Relaxed structures from a DFT study of a Ga vacancy near the interface of SiO2 on the polar faces of GaN

They can include metastable forms and reference structures, such as a clean host or a free molecule. Learned potentials proposed many of the starting structures, and made any amorphous part.

A periodic cell (Ga157H12N150O146Si66, charge -1, net moment 2 μB), relaxed in HSE06:
531
Lattice="11.0371 11.4701 0 -11.9201 11.4701 0 0.483 -0.349 25.1699" pbc="T T T"
N -9.177 8.856 0.447
N 2.304 8.857 0.427
N -3.018 7.211 0.495
N -3.467 18.682 0.517
N -6.892 11.116 0.62
N 4.587 11.12 0.615
N -2.101 4.192 0.7
N 3.217 5.734 0.714
N 0.117 6.488 0.714
N -6.069 8.011 0.692
N 5.406 8.011 0.693
N -2.546 15.658 0.702
N -5.678 16.35 0.75
N 5.804 16.354 0.742
N 2.777 17.209 0.717
N -0.327 17.957 0.718
N -0.771 9.57 0.821
N -3.766 10.351 0.849
N 1.447 11.941 0.828
N 0.561 14.943 0.849
N -1.217 21.039 0.831
N -1.173 1.197 0.913
N 1 3.472 0.856
N 7.711 10.358 0.855
N -10.04 11.934 0.858
N -1.615 12.665 0.91
N -4.732 13.395 0.908
N 6.749 13.402 0.901
N -7.823 14.191 0.978
N 3.662 14.195 0.959
Ga -7.409 9.348 1.23
Ga 4.065 9.35 1.219
Ga -3.469 5.441 1.262
Ga 1.877 7.069 1.263
Ga -1.227 7.741 1.253
Ga -4.282 8.544 1.325
Ga 7.189 8.551 1.331
Ga -10.457 10.093 1.327
Ga 1.027 10.097 1.304
Ga -3.915 16.906 1.267
Ga 1.434 18.537 1.269
Ga -1.671 19.211 1.258
Ga -2.509 2.442 1.44
Ga 2.752 3.998 1.444
Ga -0.361 4.747 1.369
Ga 4.988 6.201 1.373
Ga -5.169 11.583 1.398
Ga 6.31 11.592 1.395
Ga -8.214 12.353 1.37
Ga 3.268 12.36 1.357
Ga -2.953 13.906 1.44
Ga 2.315 15.468 1.434
Ga -0.804 16.214 1.362
Ga 4.552 17.673 1.373
Ga 0.555 1.707 1.51
Ga -2.03 10.892 1.492
Ga 9.447 10.896 1.496
Ga 0.117 13.175 1.494
Ga -6.053 14.654 1.529
Ga 5.429 14.661 1.523
N 1.882 7.044 3.242
N -1.241 7.773 3.239
N -7.402 9.313 3.226
N 4.072 9.315 3.21
N 1.443 18.516 3.249
N -1.683 19.242 3.24
N -0.347 4.72 3.324
N -3.432 5.494 3.253
N 4.965 6.248 3.307
N -4.302 8.531 3.277
N 7.172 8.532 3.278
N 1.007 10.07 3.267
N 6.294 11.593 3.348
N -8.263 12.354 3.345
N 3.218 12.362 3.326
N -0.788 16.191 3.315
N -3.878 16.96 3.251
N 4.531 17.724 3.311
N 0.566 21.539 3.285
N 0.566 1.673 3.425
N 2.745 3.972 3.373
N -2.076 10.842 3.413
N 9.401 10.844 3.414
N -5.185 11.585 3.353
N 0.127 13.145 3.414
N -2.986 13.903 3.388
N 8.497 13.909 3.386
N -6.072 14.653 3.439
N 5.411 14.662 3.434
N 2.311 15.447 3.365
Ga 0.105 6.519 3.907
Ga -2.984 7.257 3.938
Ga -6.078 8.046 3.926
Ga 5.39 8.042 3.913
Ga 2.329 8.812 3.925
Ga -0.75 9.537 3.942
Ga 4.523 11.076 3.949
Ga 2.761 17.239 3.948
Ga -0.336 17.989 3.902
Ga -3.429 18.724 3.928
Ga 1.889 20.284 3.937
Ga -1.195 21.009 3.945
Ga 0.98 3.466 4.012
Ga -2.119 4.236 3.973
Ga 3.194 5.764 3.95
Ga -3.857 10.309 3.973
Ga 7.619 10.313 3.969
Ga -6.953 11.075 3.97
Ga -10.032 11.844 3.985
Ga 1.454 11.843 3.963
Ga -1.648 12.636 4.021
Ga 9.829 12.638 4.029
Ga -4.748 13.366 4.013
Ga 6.738 13.375 4.011
Ga -7.858 14.145 4.011
Ga 3.627 14.148 4.002
Ga 0.543 14.942 3.994
Ga -2.56 15.705 3.958
Ga -5.626 16.46 3.975
Ga 5.861 16.466 3.98
N 0.968 3.437 5.941
N -2.129 4.225 5.922
N 3.197 5.743 5.889
N 0.105 6.508 5.875
N -2.991 7.266 5.898
N -6.073 8.042 5.895
N 5.388 8.03 5.873
N 2.323 8.813 5.881
N -0.753 9.543 5.893
N -3.864 10.311 5.926
N 7.607 10.312 5.918
N -6.959 11.079 5.93
N 4.513 11.08 5.9
N -10.06 11.84 5.937
N 1.432 11.841 5.913
N -4.77 13.373 5.945
N 6.72 13.387 5.941
N 3.617 14.153 5.949
N 0.537 14.923 5.922
N -2.567 15.698 5.902
N -5.644 16.454 5.912
N 5.844 16.466 5.923
N 2.769 17.224 5.891
N -0.333 17.98 5.87
N -3.432 18.727 5.882
N 1.884 20.29 5.897
N -1.196 21.016 5.888
N -1.656 12.62 5.965
N 9.819 12.617 5.964
N -7.872 14.149 5.957
Ga -0.352 4.716 6.54
Ga 1.884 7.023 6.509
Ga -1.225 7.777 6.542
Ga 7.152 8.52 6.529
Ga -2.083 10.804 6.545
Ga 9.394 10.808 6.542
Ga 6.276 11.6 6.539
Ga -3.004 13.909 6.534
Ga -0.795 16.191 6.526
Ga 1.444 18.496 6.504
Ga -1.668 19.253 6.525
Ga 0.548 1.652 6.608
Ga 2.718 3.978 6.571
Ga -3.443 5.496 6.593
Ga 4.952 6.25 6.567
Ga -4.309 8.534 6.571
Ga -7.391 9.299 6.576
Ga 4.086 9.301 6.562
Ga 0.993 10.067 6.569
Ga -5.188 11.586 6.569
Ga -8.301 12.351 6.567
Ga 3.189 12.351 6.555
Ga 0.131 13.132 6.559
Ga 8.489 13.897 6.568
Ga -6.092 14.673 6.558
Ga 5.399 14.68 6.555
Ga 2.29 15.454 6.554
Ga -3.895 16.956 6.569
Ga 4.524 17.732 6.572
Ga 0.54 21.537 6.59
N 1.904 7.024 8.433
N 1.463 18.496 8.428
N 2.673 3.98 8.507
N -0.362 4.694 8.474
N -3.468 5.493 8.55
N 4.949 6.229 8.511
N -1.235 7.78 8.495
N -4.303 8.539 8.533
N 7.148 8.502 8.477
N -7.383 9.298 8.549
N 4.094 9.309 8.517
N 0.986 10.077 8.537
N -2.067 10.789 8.494
N 9.392 10.77 8.478
N -5.184 11.588 8.523
N 6.265 11.616 8.477
N -8.319 12.347 8.515
N 3.174 12.358 8.507
N 0.135 13.126 8.511
N -3.027 13.904 8.459
N 8.48 13.88 8.497
N -6.113 14.673 8.502
N 5.38 14.691 8.497
N 2.254 15.465 8.493
N -0.808 16.169 8.468
N -3.923 16.94 8.519
N 4.525 17.729 8.533
N -1.676 19.253 8.471
N 0.531 1.626 8.565
N 0.523 21.535 8.563
Ga 0.139 6.492 9.01
Ga 7.594 10.291 9.034
Ga -1.68 12.624 9.005
Ga -0.311 17.976 8.993
Ga -2.128 4.197 9.132
Ga 2.312 8.779 9.134
Ga -6.964 11.115 9.121
Ga 4.517 11.109 9.123
Ga -4.788 13.402 9.127
Ga 6.708 13.411 9.131
Ga -7.91 14.178 9.07
Ga 3.59 14.184 9.06
Ga -2.58 15.675 9.121
Ga -3.444 18.727 9.113
Ga 1.853 20.25 9.14
Ga 0.928 3.42 9.217
Ga 3.186 5.744 9.198
Ga -2.988 7.265 9.203
Ga -6.041 8.013 9.202
Ga 5.412 7.987 9.222
Ga -0.748 9.524 9.213
Ga -3.829 10.323 9.166
Ga -10.066 11.842 9.247
Ga 1.433 11.849 9.211
Ga 9.769 12.555 9.153
Ga 0.509 14.915 9.178
Ga -5.691 16.435 9.235
Ga 5.806 16.442 9.242
Ga 2.751 17.227 9.174
Ga -1.231 20.997 9.244
N 0.197 6.488 10.873
N 7.642 10.526 10.898
N -1.716 12.634 10.88
N 3.526 14.215 10.946
N -0.217 17.958 10.856
N -2.15 4.193 11.05
N -7.975 14.2 10.956
N -3.251 18.506 11.029
N 3.185 5.717 11.124
N 5.356 7.979 11.12
N 2.322 8.798 11.068
N -3.763 10.359 11.113
N -6.973 11.131 11.111
N 4.493 11.13 11.143
N 9.693 12.457 11.055
N -4.826 13.414 11.07
N 6.675 13.461 11.066
N -2.589 15.653 11.062
N 2.773 17.216 11.099
N 1.893 20.255 11.085
N 0.834 3.374 11.213
N -2.992 7.264 11.179
N -6.019 8.048 11.217
N 0.431 14.882 11.198
N -5.738 16.395 11.247
N -0.703 9.475 11.267
N -10.036 11.844 11.263
N 1.449 11.871 11.253
N 5.759 16.424 11.25
N -1.189 20.92 11.302
Ga 4.115 9.277 11.448
Ga -7.39 9.322 11.462
Ga -0.412 4.806 11.62
Ga -3.029 13.862 11.645
Ga -0.842 16.293 11.588
Ga -1.145 7.574 11.668
Ga -1.961 10.892 11.669
Ga -5.151 11.622 11.688
Ga 6.293 11.652 11.662
Ga -8.242 12.48 11.682
Ga 3.256 12.5 11.698
Ga -0.038 13.031 11.689
Ga 8.483 13.859 11.712
Ga -6.245 14.574 11.733
Ga 5.262 14.588 11.728
Ga -1.534 19.047 11.709
Ga 0.365 1.518 11.83
Ga 2.652 3.964 11.802
Ga -3.468 5.428 11.775
Ga 1.875 6.99 11.772
Ga 2.251 15.451 11.785
Ga -3.962 16.862 11.796
Ga 1.444 18.453 11.774
Ga 4.912 6.311 11.934
Ga -4.232 8.614 11.889
Ga 1.1 10.03 11.919
Ga 9.293 10.641 11.927
Ga 4.463 17.731 11.943
Ga 0.608 21.5 11.925
O -0.862 6.059 13.066
O -1.285 17.515 13.052
O -0.957 11.82 13.167
O -7.027 13.609 13.238
O 4.446 13.599 13.227
H 2.622 3.9 13.334
H 1.662 7.014 13.294
H 2.235 15.373 13.316
H 1.22 18.402 13.288
O -0.155 0.7 13.435
O 8.447 9.931 13.438
O -5.268 11.385 13.444
O 6.624 11.844 13.393
O -2.951 13.505 13.42
O -2.073 2.475 13.457
O -3.297 5.351 13.569
O 1.682 9.925 13.639
O -3.722 16.791 13.579
O -4.129 8.993 13.676
O -9.972 9.777 13.655
O 4.92 6.46 13.781
O 4.358 17.873 13.764
Si -2.083 12.43 14.236
Si -1.906 5.704 14.271
Si 7.538 10.935 14.347
Si -2.303 17.076 14.253
Si -1.307 1.387 14.377
Si -4.414 10.419 14.394
O -2.969 11.154 14.721
Si -6.979 13.972 14.835
Si 4.583 13.95 14.826
O -8.312 8.093 14.902
O 3.28 8.152 14.909
Si 2.543 9.584 14.943
O 5.676 15.164 14.915
Si -9.087 9.509 14.952
O -7.929 10.654 15.007
O 3.768 10.657 14.993
O -5.865 15.167 14.964
O -1.745 15.767 14.994
Si 4.094 6.775 15.124
O 8.668 11.847 15.074
Si 3.497 18.161 15.096
O -1.37 4.554 15.237
O -1.953 7.046 15.19
O -8.441 14.467 15.335
O 2.39 16.969 15.281
O -2.272 18.346 15.262
O 2.999 5.604 15.357
O -1.322 13.179 15.449
O 3.137 14.417 15.39
O 6.422 10.414 15.451
O -0.584 2.067 15.641
O -5.359 10.331 15.721
O 5.106 12.731 15.737
O 0.578 14.963 15.669
O -6.542 12.728 15.759
O 1.026 4.011 15.914
Si 5.022 11.12 15.914
Si -0.993 14.694 15.931
Si 2.078 15.519 15.92
Si 2.612 4.192 16.003
O -4.097 5.91 16.043
Si -6.741 11.136 15.997
O -4.463 17.334 16.076
Si -0.494 3.574 16.156
Si -5.099 15.825 16.226
Si 6.388 15.84 16.203
O 1.634 9.656 16.274
O 1.086 21.026 16.304
Si -2.968 7.039 16.434
O -6.686 6.809 16.508
Si -3.327 18.452 16.47
O 4.931 6.892 16.561
O -3.29 8.606 16.735
O 8.241 8.551 16.715
O -3.982 14.788 16.748
O -0.912 9.875 16.817
O 7.519 14.85 16.783
O -1.398 21.387 16.933
O 5.228 15.972 17.334
O -6.21 16.004 17.389
Si 0.568 9.608 17.462
Si -2.378 9.712 17.5
O 4.637 10.782 17.457
O -7.202 10.854 17.521
O -1.521 14.828 17.475
O 2.161 15.681 17.502
Si 0.085 21.081 17.538
O 2.9 4.189 17.569
Si 9.045 9.687 17.563
O -1.09 3.59 17.68
O -3.251 11.058 17.702
O -2.353 6.509 17.839
O 8.119 10.997 17.783
Si 4.856 17.472 17.839
Si 5.375 6.043 17.894
O -2.695 17.977 17.881
Si -2.631 3.315 18.146
Si -3.043 14.712 18.073
O 0.605 8.166 18.23
O 0.12 19.659 18.341
O -10.489 10.809 18.544
O 0.952 10.791 18.516
O -4.865 6.542 18.666
O 6.718 6.527 18.712
O -3.299 13.349 18.882
O 8.212 13.366 18.884
Si 2.357 16.384 18.918
O 3.649 17.363 18.901
Si 2.897 4.947 18.969
O 4.179 5.952 18.979
O -1.981 9.276 19.015
Si -6.965 11.325 19.048
Si 4.585 11.3 18.995
Si -3.827 11.833 19.017
Si -3.342 6.065 19.053
O 9.408 9.232 19.08
Si 7.652 11.865 19.085
O -3.48 15.889 19.107
Si -3.683 17.498 19.077
O -3.175 4.457 19.172
O 1.565 5.84 19.207
O -5.414 11.746 19.161
O 3.614 12.599 19.164
O 6.07 11.839 19.313
O -7.823 12.677 19.323
O 1.075 17.301 19.285
Si 1.043 7.332 19.554
Si 0.606 18.808 19.635
O 2.601 15.136 19.894
O 3.025 3.726 20.003
O -7.371 10.077 20.03
O 4.108 10.055 19.955
Si 0.837 11.375 20.026
Si -10.637 11.383 20.056
O 1.717 1.464 20.233
O 2.288 8.12 20.208
O 1.288 12.919 20.183
Si 2.789 13.567 20.188
Si -8.719 13.622 20.296
O 1.875 19.584 20.257
O -2.864 6.753 20.424
Si -1.944 10.166 20.372
Si 9.516 10.152 20.414
O -3.235 11.127 20.358
O 8.267 11.167 20.42
O 10.797 11.127 20.504
O -0.686 11.166 20.503
O -3.232 18.142 20.475
O -0.213 7.16 20.593
O -0.617 18.649 20.706
Si 2.941 9.42 20.91
Si -8.541 9.429 20.962
O 1.796 10.553 21.027
O -9.692 10.557 21.067
Si -1.659 7.419 21.273
Si -2.082 18.881 21.338
O -1.889 9.009 21.483
O -2.354 20.467 21.529
O 3.61 13.623 21.574
O -7.947 13.679 21.708
O 3.272 8.934 22.435
O -6.553 11.52 22.36
O 4.906 11.483 22.365
O -8.207 8.962 22.491
O -1.808 6.779 22.785
Si -7.082 12.948 22.833
Si 4.407 12.941 22.78
O -2.232 18.252 22.85
O -5.735 8.959 23.425
O 5.735 8.956 23.427
O 4.94 4.498 23.496
O -0.42 4.615 23.544
O 1.161 7.645 23.494
O 5.611 13.713 23.55
O 4.489 15.952 23.505
O -0.856 16.066 23.549
O 0.718 19.108 23.511
O -1.68 2.244 23.613
O -3.108 4.424 23.635
O 2.34 5.038 23.557
O -4.494 6.57 23.648
O -5.882 13.716 23.609
O -2.136 13.708 23.617
O -3.551 15.892 23.638
O 1.898 16.509 23.562
O 1.123 1.181 23.746
O 6.984 6.568 23.659
O 0.668 12.646 23.729
O 4.276 6.917 23.808
O -3.149 8.64 23.815
O 8.315 8.642 23.837
Si 2.324 8.702 23.754
Ga -5.876 10.695 23.801
O -1.573 10.655 23.846
Ga 5.604 10.693 23.807
O -4.133 11.223 23.825
O 7.345 11.226 23.826
O 3.842 18.383 23.807
Si 1.866 20.174 23.791
Ga 0.782 5.901 23.926
Si -2.937 7.055 23.917
O -9.839 10.193 23.887
O 1.687 10.205 23.851
O 9.905 10.66 23.851
O 3.237 12.555 23.906
Ga 0.335 17.365 23.929
Si -3.386 18.529 23.95
Si -1.68 3.78 24.047
O -8.22 12.489 23.964
Si -2.126 15.243 24.05
Ga -5.31 15.48 23.974
Ga 6.169 15.472 23.958
Ga -0.623 0.899 24.112
Si 3.785 5.385 24.089
Si -5.734 7.556 24.093
Si 5.741 7.554 24.096
Ga -1.072 12.366 24.107
Si 3.343 16.855 24.092
Si 1.879 11.758 24.238
Si -3.036 10.166 24.253
Si 8.442 10.171 24.261
Si -9.609 11.741 24.271
H 1.493 3.064 25.005
H -0.351 9.343 24.977
H 7.203 13.014 25.047
H 1.055 14.54 24.997
H -0.786 20.814 24.987
H -4.282 13.009 25.054
H -7.26 13.857 25.135
H 4.216 13.86 25.114
